Simulation summary

Compound, Space group, Functional, K0 [GPa], observed
monoclinic AlNi3Li2O6, C2, r²SCAN, 167, -
orthorhombic Pt3CoO6, Cmmm, r2SCAN+U, 221, -
monoclinic Y3NTe3, P21/c, r²SCAN, 53, -
tetragonal CdHgSe2, P-421m, r2SCAN+rVV10, 36, -
monoclinic Nb2ZrZnO8, C2/c, r²SCAN, 133, -
orthorhombic Dy3Sb2Se, Immm, r2SCAN+rVV10, 74, -
rhombohedral Hf5SrBa4O15, R-3m, r²SCAN, 172, -
orthorhombic Bi2Zr, Pnnm, r2SCAN+rVV10, 78, -
Tl3LaO6, Ia-3, r²SCAN, 108, -
tetragonal Ir4Co5, I4/mmm, r²SCAN, 268, -
orthorhombic In5Ag3Ca2, Cmc21, r²SCAN, 57, -
orthorhombic Mn8CaSr8Na7H48, F222, r²SCAN, 39, -
orthorhombic Sr3Li4P4, Immm, r²SCAN, 49, -
monoclinic NiCuO2, C2/m, r2SCAN+U, 178, -
cubic ZnPtTb2, Fm-3m, r²SCAN, 94, -
rhombohedral antimony telluride, R-3m, r2SCAN+rVV10, 31, bulk modulus = 44.8 GPa (single crystal)
orthorhombic CoFeB2, Pmc21, r²SCAN, 278, -
PrYO3, Pnma, r²SCAN, 146, -
rhombohedral Hf5Ga2N3, R-3m, GGA-PBEsol, 186, -
orthorhombic Ru5MnTi6, Immm, r²SCAN, 224, -
Sc5SiTe4, I4/m, r2SCAN+rVV10, 66, -
orthorhombic Nb8SrO14, Pbam, r²SCAN, 190, -
tetragonal Ga2ScTh2, P4/mbm, r²SCAN, 80, -
orthorhombic ScHgCsTe3, Cmcm, r2SCAN+rVV10, 24, -
monoclinic Bi2Y2O7, P21, r²SCAN, 108, -
rhombohedral KLi3FeC6O12, R-3c, r2SCAN+U, 38, -
hexagonal Ni13Fe3, P-6m2, r²SCAN, 211, -
half-Heusler PtScSb, -, r²SCAN, 124, -
rhombohedral ThLa2B6C3, R-3m, r²SCAN, 157, -
orthorhombic Ni4Sr3As4, Immm, r2SCAN+rVV10, 84, -
Ga2BiSb, I-42d, GGA-PBEsol, 46, -
Ca3Pt2In, Fd-3m, r²SCAN, 62, -